DFT results

[HSE06 on r2SCAN geometries] low-density amorphous InGaZnO4 (5.53 g/cm³), O atom (neighbours Ga at 1.83 Å (which has 4 O), Zn at 1.91 Å (4 O), In at 2.13 Å (5 O); 3.3 Å from the defect) at an O vacancy holding one H (charge -1; as H on metal; the missing O was bonded to 1 Ga and 2 Zn; nearest metals Ga at 1.6 Å, Zn at 2.4 Å, Zn at 2.8 Å, Zn at 3.3 Å and Ga at 3.3 Å) (remark: such values missed their lab check; a learned potential made the glass; metals trap two of the electrons, and in HSE06 such forms are almost never as stable as charge +1): quadrupole coupling C_Q of ¹⁷O = 3.72 MHz, field-gradient asymmetry η = 0.80